Computed values

At the GGA-PBEsol level, La4Se3SF4 (Fmm2) shows a formation energy per atom of -3.02 eV atom⁻¹.

At the GGA-PBEsol level, Y2CuPd (Fm-3m, No. 225) shows an elastic Debye temperature θD of 269.0 K.

At the r2SCAN meta-GGA level, Pd2PtAg (P4/mmm, No. 123) shows a V/N of 15.5 Å³/atom.

At the optB88-vdW level, BaPtAlSn2 (Imm2, No. 44) (constrained to the BaPtInSn2 lattice) shows an electronic DOS in a window of about ±0.2 eV centered on the Fermi energy of 0.433 states/eV per atom.